Fm-3m CeO2(110) on C2/m Zn2V2O7(021); r2SCAN+rVV10; work of interfacial separation 1.14 J m⁻²; shortest interfacial contact distance 2.00 Å; interface dipole potential -2.88 eV
Sr4As2O(001) [I4/mmm]/Sr4P2O(001) [I4/mmm] interface; r2SCAN+rVV10; work of interfacial separation 1.36 J m⁻²; shortest interfacial contact distance 3.06 Å; interface dipole potential 0.223 eV
AlGaAs2(100) [P-4m2] [zincblende (110)]/Mg2Sn(110) [Fm-3m] interface; r2SCAN+rVV10; work of interfacial separation 0.822 J m⁻²; shortest interfacial contact distance 2.60 Å; interface dipole potential 0.640 eV
Fm-3m BaO(100) on Pm-3m CsBr(110), fit 2; r2SCAN+rVV10; work of interfacial separation 0.302 J m⁻²; shortest interfacial contact distance 3.21 Å; interface dipole potential 0.136 eV
HfGe2(010) [Cmcm]/BN(110) [F-43m] interface; r2SCAN+rVV10 (remark: this method failed a lab check: work of separation); work of interfacial separation 2.09 J m⁻²
Pnma PdSi(101) on Fm-3m NaI(110), fit 2; r2SCAN+rVV10 (remark: this method failed a lab check: work of separation); work of interfacial separation 0.485 J m⁻²
P42/mnm NiF2(100) on C2/c GdNbO4(010); r2SCAN+rVV10; work of interfacial separation 1.60 J m⁻²; shortest interfacial contact distance 2.02 Å; interface dipole potential 1.30 eV
CoSi2(110) [Fm-3m]/BN(100) [F-43m] interface, coincidence cell 2; r2SCAN+rVV10 (remark: this method failed a lab check: work of separation); work of interfacial separation 3.33 J m⁻²